Computed values

Crystal, Case, Method, Remark, Result
a free-standing (100) film of 8 cation layers cut from tetragonal (P42/nmc) ZrO2, "indexed on a 3.6 × 3.6 × 5.2 Å cell, with 3 H2O taken up on each face per 37 Å² cell", r²SCAN+rVV10, not checked against measurements; some molecules are loosely bound and turn easily; sensitive to the arrangement of H; the k-mesh can miss a band edge, "ionization energy averaged over both surfaces 6.53 eV; depth of the conduction band minimum below the vacuum level, averaged over both faces 1.96 eV; calculated Eg (counting any surface states) 4.56 eV"
M-phase (P21/c) Hf₀.₅Zr₀.₅O₂ (111) film with 2 layers of metal ions and vacuum on both sides, "Hf and Zr in alternate planes, bare", r²SCAN+rVV10, not checked against measurements; the k-mesh can miss a band edge, "ionization energy averaged over both surfaces 7.12 eV; depth of the conduction band minimum below the vacuum level, averaged over both faces 2.70 eV; calculated Eg (counting any surface states) 4.42 eV"
M-phase (P21/c) HfO₂ (101) film with 5 layers of metal ions and vacuum on both sides, bare, HSE06 on r²SCAN+rVV10 geometries, this method missed its lab check; the k-mesh can miss a band edge, bulk-referenced ionization potential on the side with the higher vacuum level 8.12 eV; ionisation energy I from bulk Ev at the face with lower E_vac 7.37 eV